## aqueous [Zr(NO3)(OH)(H2O)5]²⁺, dodecahedral, singlet, ligand bound by 2 O; ligand, in any protonation state: nitrate
B3LYP-D4/C-PCM with 12 explicit outer waters results
dav(Zr–O_ligand): 2.364 Å
d_avg(Zr–OH): 2.048 Å
⟨r(Zr–OH2)⟩: 2.224 Å
number of H-bonds donated to outer-shell waters: 10
number of hydrogen bonds accepted from outer-sphere water molecules: 2

## [Zr(NO₂)(OH)₃(H₂O)₂] dissolved in water, octahedral, singlet, ligand bound by 1 O; ligand, in any protonation state: nitrite
B3LYP-D4/C-PCM with 12 explicit outer waters results
dav(Zr–O_ligand): 2.298 Å
d_avg(Zr–OH): 2.008 Å
⟨r(Zr–OH2)⟩: 2.273 Å
number of H-bonds donated to outer-shell waters: 7
number of hydrogen bonds accepted from outer-sphere water molecules: 5